Simulation summary

Compound  System  Method  Remark  Result
amorphous SiO2 with 4.1 OH groups per square nanometer  reaction O-SiMe2(NMe2)* + H2O → O-SiMe2(OH)* + HNMe2 (co-reactant's ligand exchange; following O-H* + SiMe2(NMe2)2 → O-SiMe2(NMe2)* + HNMe2; the grafted Si is bonded to one O of the surface), 1.45 nm² slab cell  rev-vdW-DF2//r2SCAN+rVV10  r2SCAN+rVV10 missed its lab check on barriers; a higher saddle may lie on the way; one patch of a glass that a learned potential made; the saddle covers only a later part of the step  forward reaction barrier from the adsorbed state 0.74 eV; ETS relative to separated reactants 0.21 eV; reverse barrier from the adsorbed products 0.89 eV; energetic span of the reaction path, desorption included (largest rise from any state to a later one) 0.74 eV
one Fe atom on free-standing monolayer 1H-MoSe2 with two Se vacancies, one in each face and as close as they can be  -  HSE06+rVV10 on r2SCAN+rVV10 geometries  the same calculation in r2SCAN+rVV10 missed its lab check  binding energy at the most stable site, relative to the free atom (positive = bound) 3.21 eV; ΔETS for atom permeation, referenced to the gas-phase atom -1.42 eV; ΔE_min (ref. adatom on pristine sheet) -2.47 eV; relative energy of the pass-through transition state (zero: adatom on pristine sheet) -0.69 eV
CCHCHCCHC* on Si-terminated TiSi2(021) (C49 phase, cell with a < c < b)  -  RPBE//rev-vdW-DF2  the same calculation in rev-vdW-DF2 missed its lab check  formation energy with CH4(g) and H2(g) as reference states 8.90 eV
Y,Ta-codoped polar orthorhombic HfO2 (Pca2₁) with 12.5% Y and 12.5% Ta on the cation sites  stress-free, one Hf24Y4Ta4O64 SQS, homogeneous ferroelectric reversal, oxygen shifting across the cation planes via the Pbcm phase  r2SCAN  not checked against measurements  polarization switching barrier 161.1 meV per formula unit; energy of the switched state relative to the initial state, with the dopant sites unchanged 0.3 meV per formula unit; half of the polarisation reversal 2P_s along the c-axis 69.6 μC/cm2
Ge-doped t-ZrO2 (P42/nmc, 12.5% Ge on cation sites)  zero stress, one Zr28Ge4O64 special quasirandom structure (SQS)  PBEsol  not checked against measurements; the tetragonal cell is distorted, and is tetragonal only on average  mean high-frequency relative permittivity 5.43
the aqueous cleavage of the Si-Ge bond of Si(OSiH3)(GeH3)2-GeH3 (a cluster model of SiGe under its native oxide) by HF  3 further explicit waters, etchant at 1 mol/L, an alternative to the lowest path found, associative path  ωB97M-V/SMD//B3LYP-D4  this method missed its lab check; ωB97M-V's barriers for Ge and SiGe are far above those from measured etch rates  Gibbs free energy of activation ΔG‡ at 25 °C for the greatest climb from the reactants or any previously reached minimum 77.9 kJ/mol
beta-Si3N4  substitutional indium impurity at the silicon site (In_Si), charge state -1, free-carrier scattering neglected, defect concentration 1 × 10²⁰ cm⁻³, directionally averaged  r2SCAN + T-matrix and Boltzmann transport  this method missed its lab check on dopants that give free carriers; the defect's scattering is probably a little low; may not be converged in the phonon mesh; this method makes the pure crystal's conductivity far too high  κ_lat at room temperature with the defect modeled as a pure force-constant perturbation 99.3 W m⁻¹ K⁻¹
amorphous InGaZnO4 (a-InGaZnO4)  Zn atom (bonded to 5 O; to 4 O without the defect; 3.76 Å from the defect) at interstitial H (charge +1; as a hydroxyl; nearest metals Zn at 2.3 Å, In at 2.5 Å, In at 2.6 Å, Ga at 2.8 Å and Zn at 3.0 Å)  LAK on r2SCAN geometries  such values missed their lab check; a learned potential made the glass  zinc-67 quadrupolar coupling C_Q 19.1 MHz